First-principles data

When the (11-20) surface of Si3As4O12 (No. 161) is calculated with r²SCAN+rVV10 (remark: perhaps lowered by a distortion), the surface energy σ is 0.64 J/m².
We ran time-dependent r²SCAN on Re6OsPt (No. 187) and found that its main EELS peak energy (TDDFT) is 29.4 eV.
We ran r²SCAN+rVV10 on K2OsF6 (No. 164) (remark: the magnetic order is undecided) and found that its maximum local magnetic moment is 1.03 μB, its μ_0M is 0.00 T and its energetic preference for ferromagnetism over the lowest-lying alternative ordering is -1 meV per magnetic atom.
When Ag2MgSnTe4 (No. 82) is calculated with r²SCAN+rVV10, the magnetic moment per atom is 0.00 Bohr magnetons per atom.
We ran r2SCAN meta-GGA on Sr3LaO4 (P4/mmm) and found that its magnetic moment per atom is 0.00 Bohr magnetons per atom.
When Ba4Ca2NdAgHf8O24 (No. 6) is calculated with r2SCAN meta-GGA, the G is 90 GPa and the Young's modulus E is 227 GPa.
When ScSiSe3 (No. 162) is calculated with r²SCAN+rVV10, the density ρ is 4.22 g/cc, the ΔE vs. competing phases is 1 meV per atom and the cohesive energy E_c is 4.64 eV per atom.
When AgInGeTe4 (I-4) is calculated with r2SCAN meta-GGA, the theoretical band gap E_g is 1.14 eV.
We ran r²SCAN with the coupling to phonons on Ti2Nb2CN3 (No. 166) (spin-orbit: if heavy) and found that its Sommerfeld coefficient γ (r2SCAN, SOC-corrected where applicable) is 14.72 mJ/(mol K²).
We ran r²SCAN+rVV10 on BaSrMgP2 (No. 36) and found that its κ_lat along the a axis at room temperature from the phonon Boltzmann equation in r2SCAN is 3.92 W m-1 K-1, its b-axis lattice thermal conductivity at room temperature from the Boltzmann transport equation with r2SCAN is 1.67 W m-1 K-1, its c-axis lattice thermal conductivity at room temperature from the Boltzmann transport equation with r2SCAN is 2.91 W m-1 K-1, its MFP below which phonons contribute 50% of κ_lat at room temperature (r²SCAN, BTE) is 34.7 nm, its isotope-pure κ_ph at room temperature, averaged over directions (BTE, r2SCAN) is 2.86 W m-1 K-1 and its relative weight of four-phonon processes in the scattering of heat-conducting phonons at room temperature (r2SCAN Boltzmann transport) is 4.7 %.
We ran r²SCAN, with independent particles on MnNi4Al2Si (R-3m) and found that its thin-film extinction coefficient (k) at λ = 193 nm is 2.03, its n (film, λ = 193 nm) is 2.11 and its thickness for OD 3 at 193 nm is 52 nm.
When Bi5Ga4O11 (No. 26) is calculated with r²SCAN+rVV10, the density ρ is 7.91 g/cc, the ΔE vs. competing phases is 111 meV per atom, the cohesive energy E_c is 4.31 eV per atom and the density of states at the Fermi level is 0.05 per eV per atom.
We ran r2SCAN meta-GGA on Ag2BeSnS4 (No. 121) and found that its compression modulus is 66 GPa.
We ran r2SCAN meta-GGA on the (111) surface of NdLuSc2O6 (No. 73) and found that its surface energy σ is 0.92 J/m².
We ran r²SCAN+U on La3TiO6 (Cmc21) and found that its density ρ is 5.76 g/cc and its ΔE vs. competing phases is 75 meV per atom.
When Bi2GeTeO8 (P-1) is calculated with HSE06 hybrid DFT, the theoretical min. direct gap is 4.29 eV.
When SiO2 (silicon dioxide) (No. 15) is calculated with r2SCAN meta-GGA, the density ρ is 2.94 g/cc, the ΔE vs. competing phases is 29 meV per atom and the cohesive energy E_c is 6.44 eV per atom. Experimentally, SiO2 (phase not stated) has a density of 2.66 g/cm³ (298 K). Experimentally, SiO2 (α) has a cohesive energy of 1851 kJ/mol (0 K, from formation enthalpies).
When the (110) surface of ScNiC2 (No. 129) (nonmagnetic calculation) is calculated with r2SCAN meta-GGA, the surface energy σ is 1.39 J/m².
We ran a learned potential, quasi-harmonic to first order, on a structure that the potential relaxed and DFT didn't on HfSi2 (P6222) and found that its MLIP-predicted CLTE at room temperature, averaged over the three axes is 9.3 ppm/°C, its average coefficient of linear thermal expansion between 300 and 1000 K from a machine-learned interatomic potential is 10.0 ppm/°C, its Grüneisen parameter γ at room temperature (MLIP) is 1.73, its thermal pressure coefficient at room temperature from a machine-learning potential is 4.03 MPa/K, its a-axis CTE at room temperature (MLIP) is 9.2 ppm/°C and its coefficient of thermal expansion in the b direction at room temperature calculated with a machine learning interatomic potential is 9.2 ppm/°C. In the lab, HfSi2 (Cmcm) shows a linear thermal expansion coefficient of 8.6 10⁻⁶/K (298 K).
We ran r²SCAN's bands fitted to HSE06's (with spin-orbit coupling) on Mg4Sb2Te (No. 166) (temperature: 300, bands: hse06, carriers: electrons, doping: 19) and found that its HSE06 band gap of the underlying bands, including spin–orbit coupling is 0.53 eV.
We ran anisotropic Eliashberg theory in r²SCAN on Cu2Ge (Pnma) and found that its anisotropic Eliashberg T_c (r2SCAN) is 1.5 K.
When the (111) surface of Nb12Ge3Sb (No. 202) is calculated with r2SCAN meta-GGA, the surface energy σ is 1.89 J/m².
We ran r2SCAN meta-GGA on scheelite-type strontium molybdate and found that its G is 35.6 GPa and its Young's modulus E is 92 GPa. In experiments on SrMoO4 (I41/a), the shear modulus is 33 GPa and the Young's modulus is 87 GPa.
We ran HSE06 hybrid DFT on CsTaO3 (caesium tantalate) (No. 12) and found that its ΔH_f is -2.68 eV per atom.